MnPt5Ag2 (space group I4/mmm) by DFT (r2SCAN) -> electric field gradient V_zz at Mn -0.88 ×10²¹ V/m², η_Q(Mn) 0.00, magnitude of C_Q(Mn) 7.01 MHz, max. NQR freq. (Mn) 2.10 MHz, electric field gradient V_zz at Ag -2.32 ×10²¹ V/m², η_Q(Ag) 0.00
Y4MgCu (space group F-43m) by DFT (r2SCAN) -> electric field gradient V_zz at Mg -0.01 ×10²¹ V/m², electric field gradient V_zz at Cu 8.15 ×10²¹ V/m², η_Q(Cu) 0.00, magnitude of C_Q(Cu) 43.4 MHz, max. NQR freq. (Cu) 21.7 MHz
Ba3Zn9Ga2 (space group Immm) by DFT (r2SCAN) -> electric field gradient V_zz at Ga 3.38 ×10²¹ V/m², η_Q(Ga) 0.97, magnitude of C_Q(Ga) 14.0 MHz, max. NQR freq. (Ga) 7.99 MHz
Sr2Ag4InSn3 (space group P-4m2) by DFT (r2SCAN) -> electric field gradient V_zz at Sr 2.22 ×10²¹ V/m², η_Q(Sr) 0.35, magnitude of C_Q(Sr) 16.4 MHz, max. NQR freq. (Sr) 2.70 MHz, electric field gradient V_zz at In -7.36 ×10²¹ V/m², η_Q(In) 0.00
Y2Co3Ga5 (space group Ibam) by DFT (r2SCAN) -> electric field gradient V_zz at Y 5.63 ×10²¹ V/m², η_Q(Y) 0.09
Sc4RhIr2Ga (space group R-3m) by DFT (r2SCAN) -> electric field gradient V_zz at Rh 0.35 ×10²¹ V/m², η_Q(Rh) 0.00, electric field gradient V_zz at Ga -0.26 ×10²¹ V/m², η_Q(Ga) 0.00, magnitude of C_Q(Ga) 1.09 MHz, max. NQR freq. (Ga) 0.546 MHz
RbRuAsO6 (space group P312) by DFT (r2SCAN) -> electric field gradient V_zz at O 8.16 ×10²¹ V/m², η_Q(O) 0.68, magnitude of C_Q(O) 5.05 MHz, max. NQR freq. (O) 1.41 MHz
RbBi2(SeO3)F5 (space group P21/c) by DFT (r2SCAN) -> electric field gradient V_zz at Rb -2.84 ×10²¹ V/m², η_Q(Rb) 0.48, magnitude of C_Q(Rb) 9.18 MHz, max. NQR freq. (Rb) 4.76 MHz, electric field gradient V_zz at Se -36.1 ×10²¹ V/m², η_Q(Se) 0.07
Ti4GaSi7 (space group I-4m2) by DFT (r2SCAN) -> electric field gradient V_zz at Ga -1.38 ×10²¹ V/m², η_Q(Ga) 0.00, magnitude of C_Q(Ga) 5.72 MHz, max. NQR freq. (Ga) 2.86 MHz
Ca2Sc2Bi2P (space group I4/mmm) by r2SCAN+rVV10 -> electric field gradient V_zz at Ca -3.54 ×10²¹ V/m², η_Q(Ca) 0.00, magnitude of C_Q(Ca) 3.49 MHz, max. NQR freq. (Ca) 0.749 MHz, electric field gradient V_zz at Sc -9.53 ×10²¹ V/m², η_Q(Sc) 0.25
MgGaF6 (space group Fm-3m) by DFT (r2SCAN) -> electric field gradient V_zz at Mg 0.00 ×10²¹ V/m², electric field gradient V_zz at Ga 0.00 ×10²¹ V/m², electric field gradient V_zz at F 6.89 ×10²¹ V/m², η_Q(F) 0.00
Ca5InSn4 (space group P4/mmm) by DFT (r2SCAN) -> electric field gradient V_zz at In -16.7 ×10²¹ V/m², η_Q(In) 0.00, magnitude of C_Q(In) 312 MHz, max. NQR freq. (In) 52.0 MHz
Tl3PbCd2F9 (space group P-3m1) by DFT (r2SCAN) -> electric field gradient V_zz at Pb -14.4 ×10²¹ V/m², η_Q(Pb) 0.00, electric field gradient V_zz at Cd 2.37 ×10²¹ V/m², η_Q(Cd) 0.00
Y5AlSe4 (space group I4/m) by DFT (r2SCAN) -> electric field gradient V_zz at Al 0.73 ×10²¹ V/m², η_Q(Al) 0.00, magnitude of C_Q(Al) 2.59 MHz, max. NQR freq. (Al) 0.778 MHz, electric field gradient V_zz at Se 2.12 ×10²¹ V/m², η_Q(Se) 0.60
Mn2FeC (space group P21/c) by DFT (r2SCAN) -> electric field gradient V_zz at Fe -5.47 ×10²¹ V/m², η_Q(Fe) 0.31, electric field gradient V_zz at C -1.13 ×10²¹ V/m², η_Q(C) 0.96
WRh5Zn4 (space group P4/mmm) by DFT (r2SCAN) -> electric field gradient V_zz at W 7.45 ×10²¹ V/m², η_Q(W) 0.00
CaSb3O(PO4)3 (space group P21/m) by DFT (r2SCAN) -> electric field gradient V_zz at Ca -5.97 ×10²¹ V/m², η_Q(Ca) 0.02, magnitude of C_Q(Ca) 5.89 MHz, max. NQR freq. (Ca) 1.26 MHz
Y3Ni2Sn2 (space group Immm) by DFT (r2SCAN) -> electric field gradient V_zz at Ni 3.93 ×10²¹ V/m², η_Q(Ni) 0.32, magnitude of C_Q(Ni) 15.4 MHz, max. NQR freq. (Ni) 7.82 MHz, electric field gradient V_zz at Sn 4.96 ×10²¹ V/m², η_Q(Sn) 0.12
C18H15AgN4O4 (space group P-1) by r2SCAN+rVV10 -> electric field gradient V_zz at Ag -23.5 ×10²¹ V/m², η_Q(Ag) 0.12
V2Pd2C (space group R-3m) by DFT (r2SCAN) -> electric field gradient V_zz at V 0.62 ×10²¹ V/m², η_Q(V) 0.00, magnitude of C_Q(V) 0.776 MHz, max. NQR freq. (V) 0.166 MHz, electric field gradient V_zz at Pd 9.49 ×10²¹ V/m², η_Q(Pd) 0.00
Cu10Co4MnSn5S20 (space group I-4) by DFT (r2SCAN) -> electric field gradient V_zz at Mn -0.88 ×10²¹ V/m², η_Q(Mn) 0.00, magnitude of C_Q(Mn) 7.02 MHz, max. NQR freq. (Mn) 2.11 MHz
La2Ni4IrSb3 (space group P-4m2) by DFT (r2SCAN) -> electric field gradient V_zz at La 1.71 ×10²¹ V/m², η_Q(La) 0.51, magnitude of C_Q(La) 8.49 MHz, max. NQR freq. (La) 1.77 MHz
YPt3Sn (space group I4mm) by DFT (r2SCAN) -> electric field gradient V_zz at Y 9.54 ×10²¹ V/m², η_Q(Y) 0.00, electric field gradient V_zz at Sn -17.8 ×10²¹ V/m², η_Q(Sn) 0.00
CsYGeSe3 (space group P21/m) by r2SCAN+rVV10 -> electric field gradient V_zz at Cs -7.72 ×10²¹ V/m², η_Q(Cs) 0.63, magnitude of C_Q(Cs) 0.640 MHz, max. NQR freq. (Cs) 0.131 MHz, electric field gradient V_zz at Y 0.78 ×10²¹ V/m², η_Q(Y) 0.57